W$_2$Mo$_2$SSe$_7$ (#8) was studied in PBE+D3(BJ), where its shortest W nearest-neighbour distance equals 2.410 Å and its longest W–neighbour distance in the first coordination sphere equals 2.541 Å.

Within r²SCAN, HfZr6RuN8 (P2/m) is found to have an electronic density of states near the Fermi level (within about 0.4 eV) of 0.317 states/eV per atom.